Relaxed structures from a DFT study of the reaction Zn-O-H* + ZnEt2 → Zn-O-ZnEt* + C2H6 (next cycle's ligand exchange; following O-H* + ZnMe2 → O-ZnMe* + CH4 and then O-ZnMe* + H2O → O-Zn(OH)* + CH4; the grafted Zn is bonded to one O and one OH of the surface) on α-cristobalite SiO2(101) with 4.9 single silanols per nm²

They can include metastable forms, forms that only their symmetry keeps from distorting, and reference structures, such as a clean host or a free molecule. Many lattices were held, and may come from another functional. Learned potentials proposed many of the starting structures, and made any amorphous part.

A slab (4 C, 26 H, 65 O, 32 Si and 2 Zn atoms), relaxed in r2SCAN+rVV10 with the first 40 atoms held:
129
Lattice="12.8567 0 0 -2.0524 12.6918 0 0 0 27.5" pbc="T T F"
H 7.08 2.814 6
H 3.353 5.987 6
H -0.375 9.16 6
H 8.755 12.333 6
H 1.73 0.184 6.474
H 10.859 3.357 6.474
H 7.132 6.53 6.474
H 3.405 9.703 6.474
O 5.86 1.102 7.332
O 2.133 4.275 7.332
O 11.262 7.448 7.332
O 7.535 10.621 7.332
Si 6.589 2.542 7.355
Si 2.862 5.715 7.355
Si -0.866 8.888 7.355
Si 8.264 12.061 7.355
Si 2.254 0.294 7.843
O 9.266 0.518 7.774
Si 11.383 3.467 7.843
O 5.539 3.691 7.774
Si 7.656 6.64 7.843
O 1.812 6.864 7.774
Si 3.929 9.813 7.843
O 10.942 10.037 7.774
O 0 2.816 7.898
O 9.129 5.989 7.898
O 5.402 9.162 7.898
O 1.675 12.335 7.898
Si 5.232 0.017 8.345
O 2.383 1.84 8.29
Si 1.505 3.19 8.345
O 11.512 5.013 8.29
Si 10.634 6.363 8.345
O 7.785 8.186 8.29
Si 6.907 9.536 8.345
O 4.058 11.358 8.29
O 7.806 2.577 8.414
O 4.078 5.75 8.414
O 0.351 8.923 8.414
O 9.48 12.096 8.414
Si 9.11 1.722 8.849
O 10.409 2.678 8.867
Si 5.378 4.893 8.855
O 6.68 5.849 8.864
Si 1.649 8.062 8.853
O 2.952 9.02 8.864
Si 10.779 11.236 8.855
O -0.775 12.193 8.865
O 5.224 0.65 9.838
O 1.522 3.838 9.819
O 10.665 7.016 9.817
O 6.919 10.18 9.828
O 1.456 7.447 10.332
O 10.567 10.655 10.345
O 8.937 1.15 10.354
O 5.202 4.32 10.356
O 9.209 5.338 11.205
O 5.46 8.515 11.238
Si 4.54 0.43 11.282
O 0.11 2.152 11.25
Si 0.862 3.589 11.265
Si 9.987 6.76 11.251
Si 6.261 9.917 11.272
O 1.718 11.707 11.305
O -0.183 4.778 11.595
O 8.958 7.96 11.581
O 5.238 11.124 11.634
O 3.57 1.657 11.669
Si 9.439 1.373 11.879
Si 5.684 4.545 11.888
Si 1.935 7.678 11.864
Si 11.078 10.837 11.876
O 7.156 3.927 12.137
O 3.407 7.055 12.108
O -0.321 10.19 12.072
O 10.899 0.757 12.15
O 2.065 9.245 12.191
O 9.533 2.934 12.267
O 5.812 6.112 12.254
O -1.649 12.403 12.253
O 5.736 0.443 12.406
Si 12.46 1.104 12.388
O 2.025 3.65 12.382
Si 8.702 4.316 12.365
O 11.139 6.779 12.386
Si 4.939 7.466 12.371
O 7.418 9.941 12.403
Si 1.212 10.607 12.416
Si -0.395 5.912 12.737
Si 8.745 9.071 12.744
Si 5.039 12.302 12.707
O 8.373 0.573 12.813
Si 3.342 2.809 12.807
O 0.884 6.896 12.82
O 10.012 10.07 12.83
O 4.64 3.779 12.852
O 8.947 5.038 13.807
O 5.13 8.152 13.837
O -0.159 1.77 13.854
O 1.413 11.154 13.892
H 9.856 4.989 14.144
H 0.748 1.737 14.197
O 2.993 2.184 14.248
O -0.762 5.206 14.161
H 6.025 8.125 14.202
O 8.409 8.333 14.156
O 4.671 11.693 14.202
H 8.749 7.437 14.277
H -0.308 4.385 14.383
H 5.049 10.848 14.494
H 7.183 2.27 14.616
Zn 2.547 12.305 14.658
H 3.72 1.908 14.887
H 8.826 2.483 15.108
C 7.827 2.256 15.508
H 6.748 10.182 15.452
H 5.713 1.441 15.648
O 4.825 1.065 15.707
H 7.4 4.342 15.999
H 5.156 9.984 16.233
Zn 8.036 0.477 16.265
C 6.218 10.195 16.413
C 7.404 3.36 16.485
H 6.401 3.193 16.892
H 6.597 9.331 16.972
C 6.424 11.511 17.168
H 8.084 3.422 17.34
H 7.48 11.597 17.458
H 5.867 11.483 18.113

A slab (4 C, 26 H, 65 O, 32 Si and 2 Zn atoms), relaxed in r2SCAN+rVV10 with the first 40 atoms held:
129
Lattice="12.8567 0 0 -2.0524 12.6918 0 0 0 27.5" pbc="T T F"
H 7.08 2.814 6
H 3.353 5.987 6
H -0.375 9.16 6
H 8.755 12.333 6
H 1.73 0.184 6.474
H 10.859 3.357 6.474
H 7.132 6.53 6.474
H 3.405 9.703 6.474
O 5.86 1.102 7.332
O 2.133 4.275 7.332
O 11.262 7.448 7.332
O 7.535 10.621 7.332
Si 6.589 2.542 7.355
Si 2.862 5.715 7.355
Si -0.866 8.888 7.355
Si 8.264 12.061 7.355
Si 2.254 0.294 7.843
O 9.266 0.518 7.774
Si 11.383 3.467 7.843
O 5.539 3.691 7.774
Si 7.656 6.64 7.843
O 1.812 6.864 7.774
Si 3.929 9.813 7.843
O 10.942 10.037 7.774
O 0 2.816 7.898
O 9.129 5.989 7.898
O 5.402 9.162 7.898
O 1.675 12.335 7.898
Si 5.232 0.017 8.345
O 2.383 1.84 8.29
Si 1.505 3.19 8.345
O 11.512 5.013 8.29
Si 10.634 6.363 8.345
O 7.785 8.186 8.29
Si 6.907 9.536 8.345
O 4.058 11.358 8.29
O 7.806 2.577 8.414
O 4.078 5.75 8.414
O 0.351 8.923 8.414
O 9.48 12.096 8.414
Si 9.107 1.72 8.851
O 10.409 2.675 8.867
Si 5.38 4.896 8.851
O 6.682 5.85 8.864
Si 1.65 8.064 8.856
O 2.953 9.02 8.864
Si 10.774 11.236 8.853
O -0.775 12.189 8.867
O 5.243 0.633 9.844
O 1.531 3.798 9.842
O 10.668 7.018 9.816
O 6.94 10.189 9.818
O 8.914 1.148 10.35
O 1.462 7.469 10.345
O 10.519 10.66 10.338
O 5.205 4.335 10.355
O 9.238 5.31 11.192
O 5.464 8.512 11.194
Si 6.264 9.918 11.249
Si 4.556 0.387 11.284
O 0.086 2.118 11.267
Si 0.874 3.536 11.291
Si 10 6.741 11.251
O 1.695 11.684 11.266
O -0.147 4.745 11.625
O 8.955 7.922 11.599
O 5.241 11.121 11.595
O 3.601 1.631 11.665
Si 9.396 1.351 11.882
Si 5.691 4.566 11.884
Si 1.932 7.695 11.882
Si 11.042 10.813 11.864
O -0.355 10.155 11.993
O 10.856 0.717 12.13
O 7.158 3.944 12.136
O 3.412 7.09 12.128
O 2.038 9.257 12.245
O 9.521 2.913 12.272
O 5.812 6.131 12.264
O -1.681 12.372 12.278
O 5.71 0.351 12.442
Si 12.41 1.066 12.388
O 2.02 3.546 12.434
Si 8.71 4.306 12.357
O 11.159 6.756 12.378
Si 4.952 7.495 12.356
O 7.413 9.922 12.386
Si 1.153 10.612 12.384
Si -0.379 5.894 12.745
Si 8.727 9.045 12.746
Si 5.032 12.235 12.744
O 8.321 0.574 12.816
Si 3.393 2.771 12.809
O 4.637 3.803 12.836
O 0.895 6.883 12.829
O 10.001 10.033 12.834
O 8.952 5.041 13.797
O 5.18 8.228 13.8
O 1.238 11.216 13.85
O -0.251 1.734 13.865
H 9.863 5.006 14.129
H 6.085 8.176 14.145
O -0.754 5.2 14.174
O 8.361 8.317 14.158
H 4.955 10.553 14.23
O 4.792 11.508 14.194
H 0.615 1.616 14.273
O 3.18 2.111 14.271
H 8.69 7.417 14.283
H -0.329 4.36 14.382
Zn 2.27 12.406 14.662
H 3.948 1.998 14.894
H 7.865 2.331 14.862
H 9.595 2.613 15.055
C 8.693 2.282 15.577
O 5.093 0.958 15.664
H 8.853 1.229 15.833
H 7.048 11.426 16.076
H 8.259 4.178 16.528
Zn 6.458 0.261 16.589
H 5.909 10.216 16.657
C 8.411 3.132 16.806
C 6.547 11.047 16.972
H 7.506 2.803 17.328
H 9.234 3.089 17.524
H 7.322 10.626 17.623
C 5.744 12.137 17.689
H 8.462 0.238 18.049
H 5.255 11.723 18.578

A slab (4 C, 26 H, 65 O, 32 Si and 2 Zn atoms), relaxed in r2SCAN+rVV10 with the first 40 atoms held:
129
Lattice="12.8567 0 0 -2.0524 12.6918 0 0 0 27.5" pbc="T T F"
H 7.08 2.814 6
H 3.353 5.987 6
H -0.375 9.16 6
H 8.755 12.333 6
H 1.73 0.184 6.474
H 10.859 3.357 6.474
H 7.132 6.53 6.474
H 3.405 9.703 6.474
O 5.86 1.102 7.332
O 2.133 4.275 7.332
O 11.262 7.448 7.332
O 7.535 10.621 7.332
Si 6.589 2.542 7.355
Si 2.862 5.715 7.355
Si -0.866 8.888 7.355
Si 8.264 12.061 7.355
Si 2.254 0.294 7.843
O 9.266 0.518 7.774
Si 11.383 3.467 7.843
O 5.539 3.691 7.774
Si 7.656 6.64 7.843
O 1.812 6.864 7.774
Si 3.929 9.813 7.843
O 10.942 10.037 7.774
O 0 2.816 7.898
O 9.129 5.989 7.898
O 5.402 9.162 7.898
O 1.675 12.335 7.898
Si 5.232 0.017 8.345
O 2.383 1.84 8.29
Si 1.505 3.19 8.345
O 11.512 5.013 8.29
Si 10.634 6.363 8.345
O 7.785 8.186 8.29
Si 6.907 9.536 8.345
O 4.058 11.358 8.29
O 7.806 2.577 8.414
O 4.078 5.75 8.414
O 0.351 8.923 8.414
O 9.48 12.096 8.414
Si 9.103 1.719 8.849
Si 10.777 11.245 8.85
O 10.41 2.671 8.867
Si 5.379 4.892 8.852
O 6.681 5.848 8.867
Si 1.648 8.064 8.86
O 2.956 9.014 8.866
O -0.768 12.188 8.869
O 5.269 0.644 9.83
O 1.56 3.808 9.832
O 10.681 7.002 9.824
O 6.923 10.15 9.84
O 8.882 1.141 10.338
O 5.2 4.303 10.348
O 1.431 7.499 10.36
O 10.529 10.74 10.367
O 0.194 2.037 11.216
O 9.276 5.262 11.194
O 1.901 11.541 11.224
Si 4.672 0.296 11.286
Si 0.919 3.485 11.271
Si 10.046 6.685 11.267
O 5.544 8.45 11.296
Si 6.31 9.877 11.308
O -0.142 4.644 11.628
O 9.013 7.865 11.649
O 3.588 1.447 11.67
O 5.3 11.071 11.7
Si 9.444 1.307 11.846
O 10.92 0.657 11.948
Si 5.718 4.478 11.874
Si 1.937 7.628 11.897
O -0.284 10.218 11.935
Si 11.098 10.844 11.873
O 3.422 7.013 12.036
O 7.199 3.874 12.082
O 9.591 2.864 12.259
Si 8.746 4.239 12.343
O 5.796 6.028 12.305
O 5.841 0.376 12.391
Si 12.418 1.081 12.371
O 2.1 3.511 12.385
O 11.212 6.676 12.386
Si 4.945 7.404 12.388
O 2.024 9.165 12.382
O 7.508 9.876 12.398
Si 1.242 10.581 12.374
O -1.637 12.374 12.449
Si 3.423 2.651 12.724
O 8.442 0.534 12.841
O 4.697 3.63 12.812
Si -0.349 5.783 12.765
O 0.937 6.758 12.832
Si 8.816 9.011 12.771
O 10.103 10.001 12.838
Si 5.114 12.236 12.82
O 12.515 1.894 13.764
O 8.949 4.952 13.797
O 1.346 11.319 13.786
O 5.004 8.043 13.876
O 3.176 1.878 14.169
H -0.501 4.084 14.192
H 9.844 4.893 14.165
O -0.688 5.036 14.173
H 5.86 8.306 14.231
O 8.576 8.342 14.236
H -0.629 8.77 14.171
H 8.433 11.988 14.157
H 8.761 7.397 14.312
O 4.959 11.639 14.314
H 0.108 1.446 14.544
H 4.156 11.139 14.495
Zn 0.268 12.551 14.515
H 2.725 2.366 14.871
C -0.764 8.565 15.236
C 8.462 11.678 15.208
H 11.281 7.834 15.314
H 7.647 10.947 15.305
Zn 10.121 10.73 15.51
O 1.13 0.756 15.56
H 0.149 8.074 15.592
H 9.252 0.642 15.868
H 10.976 0.98 15.993
C -1.083 9.839 16.026
H -0.21 10.509 15.987
C 10.223 0.192 16.106
H 0.724 0.225 16.253
H -1.189 9.598 17.093
H 8.146 12.611 17.166

A slab (4 C, 26 H, 65 O, 32 Si and 2 Zn atoms), relaxed in r2SCAN+rVV10 with the first 40 atoms held:
129
Lattice="12.8567 0 0 -2.0524 12.6918 0 0 0 27.5" pbc="T T F"
H 7.08 2.814 6
H 3.353 5.987 6
H -0.375 9.16 6
H 8.755 12.333 6
H 1.73 0.184 6.474
H 10.859 3.357 6.474
H 7.132 6.53 6.474
H 3.405 9.703 6.474
O 5.86 1.102 7.332
O 2.133 4.275 7.332
O 11.262 7.448 7.332
O 7.535 10.621 7.332
Si 6.589 2.542 7.355
Si 2.862 5.715 7.355
Si -0.866 8.888 7.355
Si 8.264 12.061 7.355
Si 2.254 0.294 7.843
O 9.266 0.518 7.774
Si 11.383 3.467 7.843
O 5.539 3.691 7.774
Si 7.656 6.64 7.843
O 1.812 6.864 7.774
Si 3.929 9.813 7.843
O 10.942 10.037 7.774
O 0 2.816 7.898
O 9.129 5.989 7.898
O 5.402 9.162 7.898
O 1.675 12.335 7.898
Si 5.232 0.017 8.345
O 2.383 1.84 8.29
Si 1.505 3.19 8.345
O 11.512 5.013 8.29
Si 10.634 6.363 8.345
O 7.785 8.186 8.29
Si 6.907 9.536 8.345
O 4.058 11.358 8.29
O 7.806 2.577 8.414
O 4.078 5.75 8.414
O 0.351 8.923 8.414
O 9.48 12.096 8.414
Si 9.104 1.721 8.846
O 10.41 2.671 8.868
Si 5.381 4.896 8.852
O 6.682 5.85 8.866
Si 1.65 8.066 8.859
O 2.956 9.019 8.864
Si 10.777 11.236 8.857
O -0.776 12.193 8.866
O 5.29 0.629 9.84
O 1.512 3.786 9.848
O 10.667 7.012 9.819
O 6.928 10.185 9.821
O 8.867 1.149 10.335
O 5.204 4.336 10.358
O 1.46 7.503 10.361
O 10.549 10.667 10.35
Si 4.567 0.359 11.25
O 9.244 5.297 11.194
O 5.476 8.494 11.209
O 1.71 11.659 11.208
O 0.049 2.153 11.323
Si 0.865 3.553 11.308
Si 9.997 6.733 11.254
Si 6.259 9.91 11.256
O 3.589 1.607 11.565
O 8.946 7.912 11.595
O 5.223 11.105 11.606
O -0.122 4.781 11.653
Si 9.367 1.334 11.86
Si 5.693 4.552 11.889
Si 1.93 7.733 11.9
Si 11.045 10.826 11.887
O 10.817 0.659 12.045
O 7.164 3.94 12.136
O 3.402 7.106 12.135
O -0.342 10.205 12.063
O 9.522 2.889 12.269
O 5.785 6.11 12.295
O 2.04 9.288 12.293
O -1.725 12.385 12.318
Si 12.345 1.068 12.387
O 2.045 3.543 12.421
Si 8.721 4.29 12.36
O 11.15 6.761 12.386
Si 4.945 7.488 12.373
O 7.416 9.923 12.384
Si 1.179 10.664 12.41
O 5.683 0.343 12.452
Si 3.401 2.72 12.719
Si 8.724 9.037 12.743
O 8.293 0.578 12.808
O 4.643 3.749 12.824
Si -0.374 5.931 12.771
O 0.892 6.928 12.848
O 10.002 10.021 12.835
Si 5.019 12.22 12.755
O 12.497 1.785 13.842
O 8.972 5.021 13.794
O 5.164 8.221 13.817
O 1.335 11.369 13.818
O 3.298 1.877 14.117
H 9.861 4.933 14.169
O -0.739 5.257 14.209
H 6.069 8.19 14.163
O 8.357 8.311 14.155
O 4.807 11.534 14.216
H 8.698 7.419 14.295
H 4.802 10.566 14.25
H -0.172 4.549 14.532
Zn 4.35 0.016 14.558
H 12.403 1.233 14.623
H 7.92 2.156 14.873
H 2.479 4.545 14.854
H 3.4 2.391 14.975
H 7.182 4.466 15.657
O 5.293 0.909 15.847
C 8.102 2.528 15.886
H 9.132 2.91 15.904
C 2.685 4.661 15.925
H 6.175 0.537 15.953
H 3.377 5.504 16.006
Zn 5.213 2.991 16.226
C 7.074 3.583 16.298
H 1.745 4.973 16.398
H 2.531 2.575 16.529
H 8.085 1.656 16.553
C 3.272 3.39 16.552
H 7.287 3.937 17.315
H 3.399 3.561 17.633

A slab (4 C, 26 H, 65 O, 32 Si and 2 Zn atoms), relaxed in r2SCAN+rVV10 with the first 40 atoms held:
129
Lattice="12.8567 0 0 -2.0524 12.6918 0 0 0 27.5" pbc="T T F"
H 7.08 2.814 6
H 3.353 5.987 6
H -0.375 9.16 6
H 8.755 12.333 6
H 1.73 0.184 6.474
H 10.859 3.357 6.474
H 7.132 6.53 6.474
H 3.405 9.703 6.474
O 5.86 1.102 7.332
O 2.133 4.275 7.332
O 11.262 7.448 7.332
O 7.535 10.621 7.332
Si 6.589 2.542 7.355
Si 2.862 5.715 7.355
Si -0.866 8.888 7.355
Si 8.264 12.061 7.355
Si 2.254 0.294 7.843
O 9.266 0.518 7.774
Si 11.383 3.467 7.843
O 5.539 3.691 7.774
Si 7.656 6.64 7.843
O 1.812 6.864 7.774
Si 3.929 9.813 7.843
O 10.942 10.037 7.774
O 0 2.816 7.898
O 9.129 5.989 7.898
O 5.402 9.162 7.898
O 1.675 12.335 7.898
Si 5.232 0.017 8.345
O 2.383 1.84 8.29
Si 1.505 3.19 8.345
O 11.512 5.013 8.29
Si 10.634 6.363 8.345
O 7.785 8.186 8.29
Si 6.907 9.536 8.345
O 4.058 11.358 8.29
O 7.806 2.577 8.414
O 4.078 5.75 8.414
O 0.351 8.923 8.414
O 9.48 12.096 8.414
Si 9.104 1.721 8.85
Si 5.379 4.897 8.845
O 10.411 2.67 8.868
O 6.683 5.847 8.867
Si 1.65 8.066 8.86
O 2.956 9.018 8.863
Si 10.775 11.235 8.856
O -0.776 12.191 8.867
O 5.284 0.625 9.845
O 10.684 7.006 9.821
O 6.936 10.177 9.823
O 1.529 3.775 9.853
O 8.872 1.167 10.349
O 5.171 4.331 10.342
O 10.527 10.667 10.347
O 1.463 7.501 10.363
O 9.279 5.265 11.173
O 5.496 8.467 11.207
O 1.743 11.605 11.188
Si 4.581 0.315 11.259
O 0.079 2.11 11.306
Si 0.888 3.515 11.31
Si 10.027 6.703 11.258
Si 6.277 9.885 11.26
O 3.578 1.534 11.618
O 8.964 7.869 11.603
O 5.245 11.08 11.614
O -0.112 4.729 11.66
Si 9.37 1.331 11.878
Si 5.696 4.525 11.859
Si 1.935 7.705 11.905
Si 11.041 10.798 11.879
O 10.825 0.659 12.049
O 7.171 3.906 12.034
O -0.343 10.173 12.005
O 3.414 7.088 12.124
O 9.523 2.88 12.322
Si 8.711 4.277 12.331
O 5.793 6.077 12.293
O 2.034 9.255 12.326
O -1.728 12.351 12.336
Si 12.36 1.045 12.382
O 2.062 3.498 12.432
O 11.177 6.721 12.392
Si 4.958 7.46 12.368
O 7.437 9.887 12.384
Si 1.169 10.631 12.387
O 5.695 0.296 12.462
Si 3.422 2.685 12.738
Si 8.74 8.995 12.748
O 8.3 0.562 12.82
O 4.674 3.7 12.802
Si -0.355 5.877 12.783
O 0.908 6.881 12.845
O 10.018 9.981 12.835
Si 5.038 12.189 12.769
O 8.87 5.066 13.749
O 12.527 1.778 13.831
O 5.18 8.191 13.813
O 1.261 11.37 13.785
O 3.353 1.901 14.18
O -0.676 5.186 14.219
H 6.085 8.156 14.158
O 8.374 8.262 14.156
H 4.847 10.514 14.239
O 4.85 11.482 14.223
H 9.611 4.822 14.317
H 8.673 7.347 14.252
H -0.252 4.34 14.399
H 12.52 1.221 14.613
Zn 2.232 12.668 14.571
H 3.138 4.763 14.759
H 3.609 2.439 14.982
H 7.882 2.798 14.967
H 4.318 5.614 15.727
C 3.474 4.922 15.79
O 5.302 0.724 15.887
H 6.131 0.237 15.969
C 7.605 2.841 16.03
Zn 5.65 2.799 16.113
H 7.96 4.979 16.311
H 2.66 5.447 16.303
H 7.974 1.897 16.457
C 3.867 3.615 16.493
H 2.991 2.951 16.579
H 9.4 3.994 16.591
C 8.305 4.02 16.709
H 4.083 3.843 17.549
H 8.112 4.038 17.786

A slab (4 C, 26 H, 65 O, 32 Si and 2 Zn atoms), relaxed in r2SCAN+rVV10 with the first 40 atoms held:
129
Lattice="12.8567 0 0 -2.0524 12.6918 0 0 0 27.5" pbc="T T F"
H 7.08 2.814 6
H 3.353 5.987 6
H -0.375 9.16 6
H 8.755 12.333 6
H 1.73 0.184 6.474
H 10.859 3.357 6.474
H 7.132 6.53 6.474
H 3.405 9.703 6.474
O 5.86 1.102 7.332
O 2.133 4.275 7.332
O 11.262 7.448 7.332
O 7.535 10.621 7.332
Si 6.589 2.542 7.355
Si 2.862 5.715 7.355
Si -0.866 8.888 7.355
Si 8.264 12.061 7.355
Si 2.254 0.294 7.843
O 9.266 0.518 7.774
Si 11.383 3.467 7.843
O 5.539 3.691 7.774
Si 7.656 6.64 7.843
O 1.812 6.864 7.774
Si 3.929 9.813 7.843
O 10.942 10.037 7.774
O 0 2.816 7.898
O 9.129 5.989 7.898
O 5.402 9.162 7.898
O 1.675 12.335 7.898
Si 5.232 0.017 8.345
O 2.383 1.84 8.29
Si 1.505 3.19 8.345
O 11.512 5.013 8.29
Si 10.634 6.363 8.345
O 7.785 8.186 8.29
Si 6.907 9.536 8.345
O 4.058 11.358 8.29
O 7.806 2.577 8.414
O 4.078 5.75 8.414
O 0.351 8.923 8.414
O 9.48 12.096 8.414
Si 9.11 1.722 8.848
O 10.409 2.68 8.867
Si 5.378 4.894 8.856
O 6.682 5.848 8.866
Si 1.65 8.065 8.857
O 2.956 9.019 8.865
Si 10.776 11.236 8.853
O -0.775 12.19 8.867
O 5.224 0.636 9.847
O 1.521 3.84 9.817
O 10.658 7.006 9.824
O 6.954 10.173 9.823
O 8.942 1.142 10.347
O 10.53 10.658 10.339
O 5.197 4.33 10.362
O 1.458 7.49 10.355
O 0.092 2.147 11.233
O 9.188 5.346 11.232
O 5.477 8.492 11.206
Si 6.273 9.9 11.249
Si 4.554 0.38 11.298
Si 0.85 3.58 11.254
Si 9.983 6.759 11.261
O 1.718 11.666 11.271
O -0.19 4.772 11.587
O 8.962 7.964 11.597
O 5.245 11.109 11.566
O 3.591 1.609 11.71
Si 9.426 1.371 11.875
Si 5.665 4.54 11.901
Si 1.919 7.704 11.896
Si 11.057 10.838 11.862
O -0.347 10.176 12.015
O 3.4 7.095 12.135
O 10.886 0.759 12.165
O 7.137 3.927 12.16
O -1.662 12.403 12.244
O 9.521 2.934 12.255
O 5.783 6.105 12.289
O 2.029 9.256 12.298
O 5.755 0.367 12.418
Si 12.45 1.104 12.381
O 2.016 3.629 12.367
Si 8.686 4.31 12.378
O 11.136 6.769 12.397
Si 4.942 7.481 12.365
O 7.406 9.936 12.4
Si 1.162 10.632 12.424
Si -0.4 5.896 12.739
Si 5.071 12.236 12.697
O 8.346 0.589 12.801
Si 3.324 2.786 12.805
O 0.878 6.881 12.83
Si 8.738 9.079 12.752
O 10.001 10.081 12.838
O 4.618 3.762 12.854
O -0.148 1.785 13.838
O 8.932 4.987 13.843
O 5.174 8.22 13.808
O 1.277 11.311 13.843
H 5.057 0.562 14.21
H 0.769 1.762 14.157
H 9.85 4.958 14.155
O -0.758 5.167 14.154
H 6.075 8.152 14.16
O 8.383 8.352 14.167
H 5.068 10.586 14.248
O 4.903 11.538 14.176
O 2.921 2.207 14.259
H -0.363 4.301 14.316
H 8.755 7.474 14.32
H 3.578 1.675 14.763
O 4.914 0.619 15.171
H 9.541 1.04 15.21
Zn 2.217 11.264 15.406
H 8.912 2.548 15.866
Zn 6.578 0.527 15.97
C 9.267 1.549 16.137
H 4.126 8.933 16.25
H 5.038 10.389 16.638
H 10.185 1.676 16.72
C 8.216 0.762 16.93
C 4.204 9.757 16.964
C 2.892 10.544 17.072
H 6.543 12.46 17.189
H 2.112 9.897 17.49
H 3.004 11.363 17.796
H 7.989 1.265 17.876
H 4.499 9.327 17.928

A slab (16 H, 65 O, 32 Si and 1 Zn atoms), relaxed in r2SCAN+rVV10 with the first 40 atoms held:
114
Lattice="12.8567 0 0 -2.0524 12.6918 0 0 0 27.5" pbc="T T F"
H 7.08 2.814 6
H 3.353 5.987 6
H -0.375 9.16 6
H 8.755 12.333 6
H 1.73 0.184 6.474
H 10.859 3.357 6.474
H 7.132 6.53 6.474
H 3.405 9.703 6.474
O 5.86 1.102 7.332
O 2.133 4.275 7.332
O 11.262 7.448 7.332
O 7.535 10.621 7.332
Si 6.589 2.542 7.355
Si 2.862 5.715 7.355
Si -0.866 8.888 7.355
Si 8.264 12.061 7.355
Si 2.254 0.294 7.843
O 9.266 0.518 7.774
Si 11.383 3.467 7.843
O 5.539 3.691 7.774
Si 7.656 6.64 7.843
O 1.812 6.864 7.774
Si 3.929 9.813 7.843
O 10.942 10.037 7.774
O 0 2.816 7.898
O 9.129 5.989 7.898
O 5.402 9.162 7.898
O 1.675 12.335 7.898
Si 5.232 0.017 8.345
O 2.383 1.84 8.29
Si 1.505 3.19 8.345
O 11.512 5.013 8.29
Si 10.634 6.363 8.345
O 7.785 8.186 8.29
Si 6.907 9.536 8.345
O 4.058 11.358 8.29
O 7.806 2.577 8.414
O 4.078 5.75 8.414
O 0.351 8.923 8.414
O 9.48 12.096 8.414
Si 9.103 1.719 8.848
O 10.41 2.671 8.867
Si 5.379 4.893 8.851
O 6.681 5.848 8.867
Si 1.649 8.065 8.861
O 2.956 9.015 8.866
Si 10.776 11.244 8.854
O -0.769 12.188 8.868
O 5.264 0.641 9.834
O 1.561 3.812 9.83
O 10.683 7 9.825
O 6.921 10.158 9.834
O 8.882 1.139 10.336
O 5.198 4.304 10.347
O 1.441 7.502 10.364
O 10.522 10.741 10.37
O 0.175 2.056 11.211
O 9.263 5.282 11.205
O 1.867 11.557 11.228
Si 4.661 0.299 11.289
Si 0.908 3.499 11.264
Si 10.037 6.705 11.269
O 5.533 8.46 11.281
Si 6.298 9.889 11.298
O -0.144 4.668 11.614
O 9.015 7.896 11.634
O 3.585 1.461 11.673
O 5.279 11.081 11.674
Si 9.436 1.31 11.845
Si 5.715 4.489 11.871
Si 1.934 7.645 11.905
O -0.309 10.21 11.947
Si 11.074 10.845 11.886
O 10.91 0.659 11.962
O 7.192 3.88 12.086
O 3.42 7.037 12.07
O 9.584 2.871 12.248
Si 8.74 4.246 12.344
O 5.795 6.04 12.294
O 5.826 0.37 12.401
Si 12.41 1.089 12.364
O 2.088 3.523 12.381
O 11.2 6.69 12.392
Si 4.952 7.42 12.388
O 2.015 9.184 12.382
O 7.49 9.904 12.391
Si 1.212 10.59 12.377
O -1.638 12.387 12.434
Si 3.416 2.672 12.715
O 8.428 0.541 12.837
O 4.687 3.651 12.813
Si -0.355 5.798 12.758
O 0.924 6.782 12.838
Si 8.792 9.029 12.772
Si 5.107 12.232 12.81
O 10.07 10.024 12.854
O 12.513 1.904 13.758
O 8.943 4.944 13.806
O 1.306 11.325 13.792
O 5.06 8.067 13.872
O 3.164 1.905 14.168
H -0.502 4.088 14.175
H 9.841 4.901 14.164
O -0.687 5.041 14.162
H 5.944 8.257 14.212
O 8.474 8.32 14.2
H 8.716 7.39 14.289
O 4.989 11.614 14.298
H 0.106 1.449 14.536
H 4.286 10.976 14.454
Zn 0.262 12.617 14.462
H 2.752 2.416 14.876
O 1.092 0.725 15.549
H 0.63 0.133 16.15
